## K2NaAlF6 (Fm-3m), (110) surface, 5.7 Å film
GGA-PBEsol results
CBM depth below vacuum: 1.85 eV

## 24R-SiC (R3m, rhombohedral), arsenic incorporated on the carbon sublattice (As_C) (site 3 of 8), 12.5% As substitution
WC results
remark: doubtful
total magnetization of the cell: 0.009 μB
largest on-site spin moment: 0.001 μB